Computed values

Compound	Case	Functional	Remark	Passivation reaction energy (negative if exothermic) exchanging atoms with trigonal Se and grey As (Fermi level at mid-gap of GaAs) [eV]
As dangling bond (backed by two Ga and one As) with Se in place of the As near the interface of Al2O3 on As-terminated GaAs(001)	depth 1.2 Å in GaAs from interface 2, between its lower As-terminated (001) face and Al₂O₃	r²SCAN	one site in one model; not checked against measurements	-0.28